According to r2SCAN+SOC, ScPt6Ag (space group P4/mmm, no. 123) (+0.8% isotropic strain within the (001) plane) has a mean atomic volume of 15.8 Å3/atom.
At the DFT-PBEsol level, Cr2Mo5 (space group C2/m, no. 12) shows a mean atomic volume of 14.2 Å3/atom.
At the DFT-r2SCAN level, La5Lu3Sb8 (space group R-3m) shows a mean atomic volume of 32.6 Å3/atom.
According to DFT-r2SCAN, BaTiSn2O6 (space group P4mm, no. 99) (remark: doubtful: it relaxed to a cell whose proportions differ from the given one's by over 8%) has a mean atomic volume of 13.9 Å3/atom.
At the PET-OMat-S (machine-learned potential) level, Cu3IrCd8 (space group Pm-3m, no. 221) shows a mean atomic volume of 21.3 Å3/atom.
According to PET-OMat-S (machine-learned potential), MgHg7S4Se4 (space group P3m1, no. 156) (+1.2% isotropic strain within the (11-20) plane) has a mean atomic volume of 28.7 Å3/atom.
According to DFT-PBEsol, HfWMn4 (space group F-43m) (+1.5% uniaxial strain along [111]) has a mean atomic volume of 12.8 Å3/atom.
According to DFT-PBEsol, Sn2BiInSe2S3 (space group Cm, no. 8) has a mean atomic volume of 26.0 Å3/atom.